Computed values

compound; symmetry; case; functional; volume per atom [Å³/atom]
HLaSeTe; Pm, No. 6; -; PET-MAD-S 1.6+D3(BJ) (machine-learned potential); 26.8
Be2Si2Bi3Sb; C2; -; DFT-r2SCAN; 26.5
HfSe2Te2Zr; Cm, No. 8; +3% biaxial strain in the (100) plane; optPBE-vdW; 30.5
GaInN2; Cm, No. 8; -; PET-OMAD-S (machine-learned potential); 13.4